- the reaction SiH3CH3* → CH3* + SiH3* on Si-terminated Mo3Si(110) precovered with 7.4 CH3 per nm², 1.35 nm² cell: r²SCAN+rVV10//rev-vdW-DF2 (remark: the same calculation in rev-vdW-DF2 missed its lab check on clean surfaces' barriers; the layer rearranges into a higher form than its reference, and a lower one may exist; the layer has a lower arrangement that the search missed) transition-state energy relative to the adsorbed reactant 0.90 eV
- H₂* → 2 H* on Cp-precovered Rh(211) (2.2 Cp/nm²), 1.78 nm² of surface per periodic cell: RPBE//rev-vdW-DF2 (remark: the layer rearranges into a higher form than its reference, and a lower one may exist; it may split as it lands) transition-state energy relative to the adsorbed reactant 0.88 eV
- Ir(CH₂CHCH₂)₃(ads) → Ir(CH₂CHCH₂)₂(CH₂CCH₂)(ads) + H(ads) on Ir(211) at a H precoverage of 5.5 nm⁻², 1.82 nm² of surface per periodic cell: r²SCAN+rVV10//rev-vdW-DF2 (remark: the same calculation in rev-vdW-DF2 missed its lab check on clean surfaces' barriers) transition-state energy relative to the adsorbed reactant 0.91 eV, change in transition-state energy from the clean surface, with both energies relative to the gas 1.59 eV
- Mo(CO)₂(ads) → Mo(CO)(ads) + CO(ads) on C-covered Mo(110), initial C coverage 11.6 atoms nm⁻², 1.12 nm² of surface per periodic cell: rev-vdW-DF2 (remark: this method missed its lab check on clean surfaces' barriers; the surface itself rearranges; the layer rearranges into a lower form than its reference; the layer has a lower arrangement that the search missed; counts from the reactant's rearranged layer; the search may have missed a lower arrangement of the layer; may include a further rebuilding of the surface) transition-state energy relative to the adsorbed reactant 1.27 eV, activation barrier for the back reaction starting from separately adsorbed products 0.78 eV
- the reaction Al(CH3)3Cl* → Al(CH3)3* + Cl* on Al/Cu-terminated θ-CuAl2(101): optB88-vdW//rev-vdW-DF2 (remark: the same calculation in rev-vdW-DF2 missed its lab check; only an estimate, as no saddle converged) transition-state energy relative to the adsorbed reactant 0.15 eV
- reaction Al(N(CH3)2)(dmap)* → Al(dmap)* + N(CH3)2* on Al/Cu-terminated η2-CuAl(001) (axes b < c < a), dmap: 1-dimethylamino-2-propoxide: optB88-vdW//rev-vdW-DF2 (remark: the same calculation in rev-vdW-DF2 missed its lab check) transition-state energy relative to the adsorbed reactant 1.20 eV
- H atom transfer from adsorbed CH₃CH₂CH₂ to the Al-terminated Ni₂Al₃(10-11) surface, leaving CH₃CHCH₂*: optB88-vdW//rev-vdW-DF2 (remark: the same calculation in rev-vdW-DF2 missed its lab check) transition-state energy relative to the adsorbed reactant 1.04 eV
- splitting of adsorbed SiH₃CH₃ into adsorbed SiH₂CH₃ and one hydrogen adatom on Si-terminated NbSi₂(10-12) with silicon predeposited at an areal density of 13.7 atoms/nm², 1.53 nm² of surface per periodic cell: RPBE//rev-vdW-DF2 (remark: the layer has a lower arrangement that the search missed; the reactant is unbound in this method, so this means little) transition-state energy relative to the adsorbed reactant 0.85 eV
- the reaction CH4* → CH3* + H* on Al/Ru-terminated RuAl(110): r²SCAN+rVV10//rev-vdW-DF2 (remark: the same calculation in rev-vdW-DF2 missed its lab check; the slab's lower magnetic state isn't used) transition-state energy relative to the adsorbed reactant 0.60 eV, transition-state energy relative to the gas-phase reactant 0.35 eV
- reaction chd* → cyclo[CH2CHCHCHCHCH]* + H* on Ru(0001) precovered with 1.3 dmbd per nm², 1.59 nm² cell, chd: 1,3-cyclohexadiene, dmbd: 2,3-dimethylbutadiene: optB88-vdW//rev-vdW-DF2 (remark: the same calculation in rev-vdW-DF2 missed its lab check on clean surfaces' barriers) transition-state energy relative to the adsorbed reactant 0.17 eV
- the reaction SiH4* → SiH3* + H* on Si-terminated C54-TiSi2(111) precovered with 10.3 CH3 per nm², 1.36 nm² cell: r²SCAN+rVV10//rev-vdW-DF2 (remark: the same calculation in rev-vdW-DF2 missed its lab check on clean surfaces' barriers; the surface itself rearranges; the layer has a lower arrangement that the search missed; may include a further rebuilding of the surface) transition-state energy relative to the adsorbed reactant 0.76 eV
- reaction Mo(Cp)* → Mo* + (Cp)* on Mo/Si-terminated tetragonal MoSi2(110): r²SCAN+rVV10//rev-vdW-DF2 (remark: the same calculation in rev-vdW-DF2 missed its lab check; DFT didn't follow the whole path) transition-state energy relative to the adsorbed reactant 2.34 eV
- reaction Al(N(CH3)2)(CH3O)* → Al(N(CH3)2)* + CH3O* on Al-terminated D023-ZrAl3(110): optB88-vdW//rev-vdW-DF2 (remark: the same calculation in rev-vdW-DF2 missed its lab check) transition-state energy relative to the adsorbed reactant 0.79 eV
- reaction HfHCp(NH)Cl* → HfHCpCl* + NH* on Hf/N-terminated HfN(100): r²SCAN+rVV10//rev-vdW-DF2 (remark: the same calculation in rev-vdW-DF2 missed its lab check) transition-state energy relative to the adsorbed reactant 1.74 eV
- reaction Sc(Me-amd)(Cp)* → Sc(Me-amd)* + (Cp)* on Sc/Si-terminated ScSi(010) (axes c < a < b), Me-amd: N,N'-dimethylacetamidinate: r²SCAN+rVV10//rev-vdW-DF2 (remark: the same calculation in rev-vdW-DF2 missed its lab check) transition-state energy relative to the adsorbed reactant 1.70 eV
- elementary step CH₃C(C)O* + * → CH₃CO* + C* on Pt(111): rev-vdW-DF2 (remark: this method missed its lab check) transition-state energy relative to the adsorbed reactant 1.02 eV